Computed values

## Mg4B6O13 (I-43m), temperature: 300
Boltzmann equation in PET-MAD, on a structure that the potential relaxed and DFT didn't results
ratio of coherences' conductivity κ_C to total lattice thermal conductivity at room temperature (Boltzmann equation, machine-learned force field): 2.78 %
4ph share of the total scattering rate of heat-carrying phonons at room temperature (phonon BTE with an ML potential): 3.2 %
thermal-conductivity-weighted median phonon mean free path at room temperature from the BTE with a machine-learning interatomic potential: 92.8 nm
300 K lattice thermal conductivity (LTC) along a from the Peierls–Boltzmann equation using a machine-learned potential: 23.74 W/(m K)
bb component of the lattice thermal conductivity tensor at room temperature (BTE with MLIP force constants): 23.74 W/(m K)
κ_L along c at room temperature (MLIP-BTE): 23.74 W/(m K)

## Cs3GaS3 (C2/m, no. 12), temperature: 300
Boltzmann equation in PET-MAD, on a structure that the potential relaxed and DFT didn't results
ratio of coherences' conductivity κ_C to total lattice thermal conductivity at room temperature (Boltzmann equation, machine-learned force field): 22.78 %
4ph share of the total scattering rate of heat-carrying phonons at room temperature (phonon BTE with an ML potential): 9.9 %
thermal-conductivity-weighted median phonon mean free path at room temperature from the BTE with a machine-learning interatomic potential: 14.6 nm
300 K lattice thermal conductivity (LTC) along a from the Peierls–Boltzmann equation using a machine-learned potential: 0.62 W/(m K)
bb component of the lattice thermal conductivity tensor at room temperature (BTE with MLIP force constants): 0.42 W/(m K)
κ_L along c at room temperature (MLIP-BTE): 0.56 W/(m K)

## KVO2 (R-3m, no. 166), temperature: 300
Boltzmann equation in PET-OMat, on a structure that the potential relaxed and DFT didn't results
ratio of coherences' conductivity κ_C to total lattice thermal conductivity at room temperature (Boltzmann equation, machine-learned force field): 6.30 %
4ph share of the total scattering rate of heat-carrying phonons at room temperature (phonon BTE with an ML potential): 8.0 %
thermal-conductivity-weighted median phonon mean free path at room temperature from the BTE with a machine-learning interatomic potential: 5.5 nm
300 K lattice thermal conductivity (LTC) along a from the Peierls–Boltzmann equation using a machine-learned potential: 5.86 W/(m K)
bb component of the lattice thermal conductivity tensor at room temperature (BTE with MLIP force constants): 5.86 W/(m K)
κ_L along c at room temperature (MLIP-BTE): 4.58 W/(m K)

## RbCuHgSiTe4 (P31), temperature: 300
Boltzmann equation in PET-MAD, on a structure that the potential relaxed and DFT didn't results
ratio of coherences' conductivity κ_C to total lattice thermal conductivity at room temperature (Boltzmann equation, machine-learned force field): 37.04 %
4ph share of the total scattering rate of heat-carrying phonons at room temperature (phonon BTE with an ML potential): 14.6 %
thermal-conductivity-weighted median phonon mean free path at room temperature from the BTE with a machine-learning interatomic potential: 25.7 nm
300 K lattice thermal conductivity (LTC) along a from the Peierls–Boltzmann equation using a machine-learned potential: 0.38 W/(m K)
bb component of the lattice thermal conductivity tensor at room temperature (BTE with MLIP force constants): 0.38 W/(m K)
κ_L along c at room temperature (MLIP-BTE): 0.39 W/(m K)

## Li3Nb4Ru3RhSi4 (P-43m, no. 215), temperature: 300
Boltzmann equation in PET-MAD, on a structure that the potential relaxed and DFT didn't results
ratio of coherences' conductivity κ_C to total lattice thermal conductivity at room temperature (Boltzmann equation, machine-learned force field): 2.59 %
4ph share of the total scattering rate of heat-carrying phonons at room temperature (phonon BTE with an ML potential): 2.7 %
thermal-conductivity-weighted median phonon mean free path at room temperature from the BTE with a machine-learning interatomic potential: 79.0 nm
300 K lattice thermal conductivity (LTC) along a from the Peierls–Boltzmann equation using a machine-learned potential: 12.65 W/(m K)
bb component of the lattice thermal conductivity tensor at room temperature (BTE with MLIP force constants): 12.65 W/(m K)
κ_L along c at room temperature (MLIP-BTE): 12.65 W/(m K)

## CeHfO4 (P2/c, no. 13), temperature: 300
Boltzmann equation in PET-OMat, on a structure that the potential relaxed and DFT didn't results
ratio of coherences' conductivity κ_C to total lattice thermal conductivity at room temperature (Boltzmann equation, machine-learned force field): 9.88 %
4ph share of the total scattering rate of heat-carrying phonons at room temperature (phonon BTE with an ML potential): 4.0 %
thermal-conductivity-weighted median phonon mean free path at room temperature from the BTE with a machine-learning interatomic potential: 10.6 nm
300 K lattice thermal conductivity (LTC) along a from the Peierls–Boltzmann equation using a machine-learned potential: 4.64 W/(m K)
bb component of the lattice thermal conductivity tensor at room temperature (BTE with MLIP force constants): 3.45 W/(m K)
κ_L along c at room temperature (MLIP-BTE): 4.65 W/(m K)

## LiBe2BO4 (I-42m, no. 121), temperature: 300
Boltzmann equation in PET-MAD, on a structure that the potential relaxed and DFT didn't results
ratio of coherences' conductivity κ_C to total lattice thermal conductivity at room temperature (Boltzmann equation, machine-learned force field): 0.51 %
4ph share of the total scattering rate of heat-carrying phonons at room temperature (phonon BTE with an ML potential): 2.4 %
thermal-conductivity-weighted median phonon mean free path at room temperature from the BTE with a machine-learning interatomic potential: 92.8 nm
300 K lattice thermal conductivity (LTC) along a from the Peierls–Boltzmann equation using a machine-learned potential: 90.36 W/(m K)
bb component of the lattice thermal conductivity tensor at room temperature (BTE with MLIP force constants): 90.36 W/(m K)
κ_L along c at room temperature (MLIP-BTE): 92.05 W/(m K)

## ScGaO3 (C2/m, no. 12), temperature: 300, grain: 20
Boltzmann equation in PET-MAD, on a structure that the potential relaxed and DFT didn't results
ratio of coherences' conductivity κ_C to total lattice thermal conductivity at room temperature (Boltzmann equation, machine-learned force field): 1.59 %
4ph share of the total scattering rate of heat-carrying phonons at room temperature (phonon BTE with an ML potential): 4.3 %
thermal-conductivity-weighted median phonon mean free path at room temperature from the BTE with a machine-learning interatomic potential: 51.8 nm
300 K lattice thermal conductivity (LTC) along a from the Peierls–Boltzmann equation using a machine-learned potential: 13.40 W/(m K)
bb component of the lattice thermal conductivity tensor at room temperature (BTE with MLIP force constants): 28.71 W/(m K)
κ_L along c at room temperature (MLIP-BTE): 16.35 W/(m K)

## BaCu2GeO4 (I41/acd, no. 142), temperature: 300
Boltzmann equation in PET-MAD, on a structure that the potential relaxed and DFT didn't results
ratio of coherences' conductivity κ_C to total lattice thermal conductivity at room temperature (Boltzmann equation, machine-learned force field): 30.86 %
4ph share of the total scattering rate of heat-carrying phonons at room temperature (phonon BTE with an ML potential): 9.7 %
thermal-conductivity-weighted median phonon mean free path at room temperature from the BTE with a machine-learning interatomic potential: 6.8 nm
300 K lattice thermal conductivity (LTC) along a from the Peierls–Boltzmann equation using a machine-learned potential: 1.23 W/(m K)
bb component of the lattice thermal conductivity tensor at room temperature (BTE with MLIP force constants): 1.23 W/(m K)
κ_L along c at room temperature (MLIP-BTE): 2.01 W/(m K)

## Li6NbSe4I3 (R3, no. 146), temperature: 300
Boltzmann equation in PET-MAD, on a structure that the potential relaxed and DFT didn't results
ratio of coherences' conductivity κ_C to total lattice thermal conductivity at room temperature (Boltzmann equation, machine-learned force field): 7.74 %
4ph share of the total scattering rate of heat-carrying phonons at room temperature (phonon BTE with an ML potential): 20.6 %
thermal-conductivity-weighted median phonon mean free path at room temperature from the BTE with a machine-learning interatomic potential: 39.1 nm
300 K lattice thermal conductivity (LTC) along a from the Peierls–Boltzmann equation using a machine-learned potential: 1.75 W/(m K)
bb component of the lattice thermal conductivity tensor at room temperature (BTE with MLIP force constants): 1.75 W/(m K)
κ_L along c at room temperature (MLIP-BTE): 1.83 W/(m K)

## ordered MgSe0.2S0.8 (I-4m2, no. 119), temperature: 300, grain: 20
Boltzmann equation in PET-MAD, on a structure that the potential relaxed and DFT didn't results
ratio of coherences' conductivity κ_C to total lattice thermal conductivity at room temperature (Boltzmann equation, machine-learned force field): 0.77 %
4ph share of the total scattering rate of heat-carrying phonons at room temperature (phonon BTE with an ML potential): 9.7 %
thermal-conductivity-weighted median phonon mean free path at room temperature from the BTE with a machine-learning interatomic potential: 57.7 nm
300 K lattice thermal conductivity (LTC) along a from the Peierls–Boltzmann equation using a machine-learned potential: 23.10 W/(m K)
bb component of the lattice thermal conductivity tensor at room temperature (BTE with MLIP force constants): 23.10 W/(m K)
κ_L along c at room temperature (MLIP-BTE): 12.32 W/(m K)

## SiPS (Pnma, no. 62), temperature: 300
Boltzmann equation in PET-MAD, on a structure that the potential relaxed and DFT didn't results
ratio of coherences' conductivity κ_C to total lattice thermal conductivity at room temperature (Boltzmann equation, machine-learned force field): 0.75 %
4ph share of the total scattering rate of heat-carrying phonons at room temperature (phonon BTE with an ML potential): 7.3 %
thermal-conductivity-weighted median phonon mean free path at room temperature from the BTE with a machine-learning interatomic potential: 55.0 nm
300 K lattice thermal conductivity (LTC) along a from the Peierls–Boltzmann equation using a machine-learned potential: 5.75 W/(m K)
bb component of the lattice thermal conductivity tensor at room temperature (BTE with MLIP force constants): 44.55 W/(m K)
κ_L along c at room temperature (MLIP-BTE): 8.28 W/(m K)